Simulation summary

Compound	Case	Functional	Remark	Result
reaction Mo(CH3NCH2)(N(CH3)2)* → Mo(N(CH3)2)* + CH3NCH2* on Mo(110)	-	harmonic transition-state theory on r2SCAN+rVV10//rev-vdW-DF2	the same calculation in rev-vdW-DF2 missed its lab check on barriers	log10(kf/s⁻¹) at 200 °C 2.1; log10(kf/s⁻¹) at 300 °C 4.0; log10(kf/s⁻¹) at 400 °C 5.4; log10 of the backward rate constant in site⁻¹ s⁻¹ at 300 °C and unit coverages 8.4
the reaction Mo(NH3)F4* → Mo(NH2)(HF)F3* on Mo/N-terminated β-Mo2N(001)	-	harmonic transition-state theory on RPBE//rev-vdW-DF2	-	log10(kf/s⁻¹) at 200 °C 0.8; log10(kf/s⁻¹) at 300 °C 2.7; log10(kf/s⁻¹) at 400 °C 4.1; log10 kr (s⁻¹) for the reverse reaction at 300 °C 9.8
the reaction CHNH2* → CHNH* + H* on Si-terminated NbSi2(10-12)	-	harmonic transition-state theory on optB88-vdW//rev-vdW-DF2	the same calculation in rev-vdW-DF2 missed its lab check on barriers; the surface itself rearranges	log10(kf/s⁻¹) at 200 °C 4.6; log10(kf/s⁻¹) at 300 °C 6.1; log10(kf/s⁻¹) at 400 °C 7.2; log10 of the backward rate constant in site⁻¹ s⁻¹ at 300 °C and unit coverages 2.4
the reaction CHCHCO* + O* → CCHCO* + OH* on Ru(0001)	-	harmonic transition-state theory on RPBE//rev-vdW-DF2	-	log10 of the forward rate constant in s⁻¹ at 200 °C, per site at unit coverages -1.9; log10 of the forward rate constant in s⁻¹ at 300 °C, per site at unit coverages 0.8; log10 of the forward rate constant in s⁻¹ at 400 °C, per site at unit coverages 2.7; log10 of the backward rate constant in site⁻¹ s⁻¹ at 300 °C and unit coverages 4.8
the reaction WF6* → WF5* + F* on Si-terminated tetragonal WSi2(112)	-	harmonic transition-state theory on optB88-vdW//rev-vdW-DF2	the same calculation in rev-vdW-DF2 missed its lab check on barriers; the saddle is mainly another motion than the bond's breaking	log10(kf/s⁻¹) at 200 °C 10.4; log10(kf/s⁻¹) at 300 °C 10.6; log10(kf/s⁻¹) at 400 °C 10.8; log10 of the backward rate constant in site⁻¹ s⁻¹ at 300 °C and unit coverages 0.6; log10 of the reactive sticking coefficient at 300 °C 0.0
the reaction AlCl2* → AlCl* + Cl* on W(110)	-	harmonic transition-state theory on r2SCAN+rVV10//rev-vdW-DF2	the same calculation in rev-vdW-DF2 missed its lab check on barriers; a pose with a barely broken bond is lower	log10(kf/s⁻¹) at 200 °C 12.7; log10(kf/s⁻¹) at 300 °C 12.8; log10(kf/s⁻¹) at 400 °C 12.9
the reaction AlH(CH3)2F* → AlH(CH3)2* + F* on Al-terminated γ-TiAl(110)	-	harmonic transition-state theory on r2SCAN+rVV10//rev-vdW-DF2	the same calculation in rev-vdW-DF2 missed its lab check on barriers; the slab's lower magnetic state isn't used	log10(kf/s⁻¹) at 200 °C 6.9; log10(kf/s⁻¹) at 300 °C 7.7; log10(kf/s⁻¹) at 400 °C 8.3; log10 of the backward rate constant in site⁻¹ s⁻¹ at 300 °C and unit coverages 10.0
elementary step CHCCHCO* + * → CHCCH* + CO* on Rh(111)	-	harmonic transition-state theory on RPBE//rev-vdW-DF2	-	log10(kf/s⁻¹) at 200 °C 8.9; log10(kf/s⁻¹) at 300 °C 9.8; log10(kf/s⁻¹) at 400 °C 10.5; log10 of the backward rate constant in site⁻¹ s⁻¹ at 300 °C and unit coverages 0.8; log10 of the reactive sticking coefficient at 300 °C 0.0
the reaction CCCCC* → CCCC* + C* on Al-terminated RuAl(100)	-	harmonic transition-state theory on rev-vdW-DF2	this method missed its lab check on barriers; a much lower path may exist	log10(kf/s⁻¹) at 200 °C -7.6; log10(kf/s⁻¹) at 300 °C -3.9; log10(kf/s⁻¹) at 400 °C -1.3; log10 of the backward rate constant in site⁻¹ s⁻¹ at 300 °C and unit coverages 4.1
elementary step *NH → *H + *N on the Al/Rh-terminated (110) surface of RhAl	-	harmonic transition-state theory on r2SCAN+rVV10//rev-vdW-DF2	the same calculation in rev-vdW-DF2 missed its lab check on barriers	log10(kf/s⁻¹) at 200 °C -4.9; log10(kf/s⁻¹) at 300 °C -1.8; log10(kf/s⁻¹) at 400 °C 0.5; log10 of the backward rate constant in site⁻¹ s⁻¹ at 300 °C and unit coverages 2.5
surface reaction H2O(ads) + I(ads) → HI(ads) + OH(ads) on Cu(111)	-	harmonic transition-state theory on RPBE//rev-vdW-DF2	-	log10 of the forward rate constant in s⁻¹ at 200 °C, per site at unit coverages -5.8; log10 of the forward rate constant in s⁻¹ at 300 °C, per site at unit coverages -2.6; log10 of the forward rate constant in s⁻¹ at 400 °C, per site at unit coverages -0.4; log10 of the backward rate constant in site⁻¹ s⁻¹ at 300 °C and unit coverages 12.1
the reaction CH2CCCH2CHC* → CH2CCCHCHC* + H* on Ir(211)	-	harmonic transition-state theory on RPBE//rev-vdW-DF2	-	log10(kf/s⁻¹) at 200 °C 2.6; log10(kf/s⁻¹) at 300 °C 4.5; log10(kf/s⁻¹) at 400 °C 5.9; log10 of the backward rate constant in site⁻¹ s⁻¹ at 300 °C and unit coverages 2.7
dissociation of adsorbed CH2CHNH into adsorbed CH2CHN and H on the Al/Ni-terminated NiAl(110) surface	-	harmonic transition-state theory on r2SCAN+rVV10//rev-vdW-DF2	the same calculation in rev-vdW-DF2 missed its lab check on barriers	log10(kf/s⁻¹) at 200 °C 2.6; log10(kf/s⁻¹) at 300 °C 4.7; log10(kf/s⁻¹) at 400 °C 6.2; log10 of the backward rate constant in site⁻¹ s⁻¹ at 300 °C and unit coverages 2.2
reaction CH3CCH(a) → CH3CC(a) + H(a) on δ-Ni2Si(100), Ni termination, b < a < c axis convention	-	harmonic transition-state theory on optB88-vdW//rev-vdW-DF2	the same calculation in rev-vdW-DF2 missed its lab check on barriers	log10(kf/s⁻¹) at 200 °C 3.2; log10(kf/s⁻¹) at 300 °C 5.0; log10(kf/s⁻¹) at 400 °C 6.2; log10 of the backward rate constant in site⁻¹ s⁻¹ at 300 °C and unit coverages 6.9; log10 of the reactive sticking coefficient at 300 °C 0.0
Cl atom transfer from adsorbed SiCl3N(CH3)2 to the Si-terminated (112) surface of tetragonal MoSi2, leaving SiCl2N(CH3)2*	-	harmonic transition-state theory on r2SCAN+rVV10//rev-vdW-DF2	the same calculation in rev-vdW-DF2 missed its lab check on barriers; the saddle is mainly another motion than the bond's breaking	log10(kf/s⁻¹) at 200 °C 3.5; log10(kf/s⁻¹) at 300 °C 5.0; log10(kf/s⁻¹) at 400 °C 6.1; log10 of the backward rate constant in site⁻¹ s⁻¹ at 300 °C and unit coverages -7.6; log10 of the reactive sticking coefficient at 300 °C -4.9
reaction Co(tmeda)(C2H5)Cl* + H* → Co(tmeda)Cl* + C2H6* on Al/Co-terminated CoAl(110)	tmeda: tetramethylethylenediamine	harmonic transition-state theory on optB88-vdW//rev-vdW-DF2	the same calculation in rev-vdW-DF2 missed its lab check on barriers; the program warned about an electronic state	log10 of the forward rate constant in s⁻¹ at 200 °C, per site at unit coverages 1.6; log10 of the forward rate constant in s⁻¹ at 300 °C, per site at unit coverages 3.7; log10 of the forward rate constant in s⁻¹ at 400 °C, per site at unit coverages 5.1; log10 of the backward rate constant in site⁻¹ s⁻¹ at 300 °C and unit coverages -5.9
SiH3SiHSiH3(ads) → SiH3SiH(ads) + SiH3(ads) on C54-phase TiSi2(111) with Si termination	-	harmonic transition-state theory on rev-vdW-DF2	this method missed its lab check on barriers; the saddle has no imaginary mode on a rigid slab	log10(kf/s⁻¹) at 200 °C 9.1; log10(kf/s⁻¹) at 300 °C 9.3; log10(kf/s⁻¹) at 400 °C 9.5; log10 of the backward rate constant in site⁻¹ s⁻¹ at 300 °C and unit coverages 8.5
the reaction CH3CHCH2* → CH2CHCH2* + H* on Si-terminated NiSi2(111)	-	harmonic transition-state theory on RPBE//rev-vdW-DF2	-	log10(kf/s⁻¹) at 200 °C 5.9; log10(kf/s⁻¹) at 300 °C 7.3; log10(kf/s⁻¹) at 400 °C 8.2; log10 of the backward rate constant in site⁻¹ s⁻¹ at 300 °C and unit coverages 9.3; log10 of the reactive sticking coefficient at 300 °C -8.3
adsorbed-state dissociation Hf(N(CH3)2)(NH)* → Hf(NH)* + N(CH3)2* on HfN(100) terminated by both Hf and N	-	harmonic transition-state theory on RPBE//rev-vdW-DF2	the program warned about an electronic state	log10(kf/s⁻¹) at 200 °C -0.8; log10(kf/s⁻¹) at 300 °C 1.6; log10(kf/s⁻¹) at 400 °C 3.3; log10 of the backward rate constant in site⁻¹ s⁻¹ at 300 °C and unit coverages 6.7
SiClF3* ⟶ SiF3* + Cl* at the Si-terminated (011) facet of IrSi (lattice constants b < a < c)	-	harmonic transition-state theory on r2SCAN+rVV10//rev-vdW-DF2	the same calculation in rev-vdW-DF2 missed its lab check on barriers	log10(kf/s⁻¹) at 200 °C 6.4; log10(kf/s⁻¹) at 300 °C 7.3; log10(kf/s⁻¹) at 400 °C 8.0; log10 of the backward rate constant in site⁻¹ s⁻¹ at 300 °C and unit coverages -7.3; log10 of the reactive sticking coefficient at 300 °C -5.2
the reaction SiI* → I* + Si* on Si-terminated TaSi2(10-12)	-	harmonic transition-state theory on RPBE//rev-vdW-DF2	the saddle is mainly another motion than the bond's breaking	log10(kf/s⁻¹) at 200 °C 6.1; log10(kf/s⁻¹) at 300 °C 7.2; log10(kf/s⁻¹) at 400 °C 8.0
Al–ligand bond cleavage in adsorbed Al(CH3CH(CH2)CH3)3Br yielding surface-bound Al(CH3CH(CH2)CH3)2Br and CH3CH(CH2)CH3 fragments on Al-terminated Al3Ti(110)	-	harmonic transition-state theory on r2SCAN+rVV10//rev-vdW-DF2	the same calculation in rev-vdW-DF2 missed its lab check on barriers; only an estimate, as no saddle converged	log10(kf/s⁻¹) at 200 °C 6.7; log10(kf/s⁻¹) at 300 °C 7.6; log10(kf/s⁻¹) at 400 °C 8.3; log10 of the backward rate constant in site⁻¹ s⁻¹ at 300 °C and unit coverages 4.2
*CH3N(C)CH2CNCH → *CH3N(C)CH2CNC + *H over Ni(111)	-	harmonic transition-state theory on optB88-vdW//rev-vdW-DF2	the same calculation in rev-vdW-DF2 missed its lab check on barriers	log10(kf/s⁻¹) at 200 °C 8.2; log10(kf/s⁻¹) at 300 °C 9.1; log10(kf/s⁻¹) at 400 °C 9.7; log10 of the backward rate constant in site⁻¹ s⁻¹ at 300 °C and unit coverages 7.0
reaction H2O* + Br* → HBr* + OH* on Si-terminated Mo3Si(110)	-	harmonic transition-state theory on optB88-vdW//rev-vdW-DF2	the same calculation in rev-vdW-DF2 missed its lab check on barriers	log10 of the forward rate constant in s⁻¹ at 200 °C, per site at unit coverages 6.1; log10 of the forward rate constant in s⁻¹ at 300 °C, per site at unit coverages 7.3; log10 of the forward rate constant in s⁻¹ at 400 °C, per site at unit coverages 8.1; log10 of the backward rate constant in site⁻¹ s⁻¹ at 300 °C and unit coverages 11.4
*CH3CH2O → *CH3CHO + *H over Co(0001)	-	harmonic transition-state theory on rev-vdW-DF2	this method missed its lab check on barriers	log10(kf/s⁻¹) at 200 °C 5.4; log10(kf/s⁻¹) at 300 °C 6.7; log10(kf/s⁻¹) at 400 °C 7.6; log10 of the backward rate constant in site⁻¹ s⁻¹ at 300 °C and unit coverages 8.4
transformation of the adsorbed C(CH)CCCHCH ring into CHCCHCHCC* at the Si-terminated PtSi(011) surface (axes chosen so that b < a < c)	-	harmonic transition-state theory on optB88-vdW//rev-vdW-DF2	the same calculation in rev-vdW-DF2 missed its lab check on barriers	log10(kf/s⁻¹) at 200 °C -12.8; log10(kf/s⁻¹) at 300 °C -8.0; log10(kf/s⁻¹) at 400 °C -4.7; log10 kr (s⁻¹) for the reverse reaction at 300 °C -4.4
reaction Ta((CH3)3CN)(N(CH3)2)(NH2)* + H* → Ta((CH3)3CN)(NH2)* + HN(CH3)2* on N-terminated ε-TaN(10-11)	-	harmonic transition-state theory on r2SCAN+rVV10//rev-vdW-DF2	the same calculation in rev-vdW-DF2 missed its lab check on barriers; the saddle is only one stage's, and another may be higher; a much lower path may exist; DFT didn't follow the whole path	log10 of the forward rate constant in s⁻¹ at 200 °C, per site at unit coverages -9.8; log10 of the forward rate constant in s⁻¹ at 300 °C, per site at unit coverages -5.9; log10 of the forward rate constant in s⁻¹ at 400 °C, per site at unit coverages -3.1; log10 of the backward rate constant in site⁻¹ s⁻¹ at 300 °C and unit coverages 2.6
reaction Al(dmap)Cl2* → Al(dmap)Cl* + Cl* on Al-terminated θ-CuAl2(001)	dmap: 1-dimethylamino-2-propoxide	harmonic transition-state theory on optB88-vdW//rev-vdW-DF2	the same calculation in rev-vdW-DF2 missed its lab check on barriers	log10(kf/s⁻¹) at 200 °C 8.8; log10(kf/s⁻¹) at 300 °C 9.5; log10(kf/s⁻¹) at 400 °C 9.9; log10 of the backward rate constant in site⁻¹ s⁻¹ at 300 °C and unit coverages 9.3; log10 of the reactive sticking coefficient at 300 °C 0.0
reaction B2* → 2 B* on Si-terminated MnP-type RhSi(011) (axes b < a < c)	-	harmonic transition-state theory on r2SCAN+rVV10//rev-vdW-DF2	the same calculation in rev-vdW-DF2 missed its lab check on barriers; the saddle has no imaginary mode on a rigid slab	log10(kf/s⁻¹) at 200 °C -0.5; log10(kf/s⁻¹) at 300 °C 1.9; log10(kf/s⁻¹) at 400 °C 3.6; log10 of the backward rate constant in site⁻¹ s⁻¹ at 300 °C and unit coverages 8.1
Cl loss from SiCl2N(CH3)2* to give SiClN(CH3)2* and Cl* on the Si-terminated (210) facet of TiSi (axis convention b < c < a)	-	harmonic transition-state theory on RPBE//rev-vdW-DF2	-	log10(kf/s⁻¹) at 200 °C 12.4; log10(kf/s⁻¹) at 300 °C 12.5; log10(kf/s⁻¹) at 400 °C 12.5; log10 of the backward rate constant in site⁻¹ s⁻¹ at 300 °C and unit coverages 9.1
the reaction CHCHCHC* → CHCHC* + CH* on Si-terminated ZrSi2(021) (axes c < a < b)	-	harmonic transition-state theory on optB88-vdW//rev-vdW-DF2	the same calculation in rev-vdW-DF2 missed its lab check on barriers	log10(kf/s⁻¹) at 200 °C 0.6; log10(kf/s⁻¹) at 300 °C 2.8; log10(kf/s⁻¹) at 400 °C 4.4; log10 of the backward rate constant in site⁻¹ s⁻¹ at 300 °C and unit coverages -3.7
the reaction CH3NH2* → CH2NH2* + H* on Si-terminated HfSi(210) (axes b < c < a)	-	harmonic transition-state theory on rev-vdW-DF2	this method missed its lab check on barriers	log10(kf/s⁻¹) at 200 °C 0.3; log10(kf/s⁻¹) at 300 °C 2.4; log10(kf/s⁻¹) at 400 °C 3.9; log10 of the backward rate constant in site⁻¹ s⁻¹ at 300 °C and unit coverages 8.1; log10 of the reactive sticking coefficient at 300 °C -1.6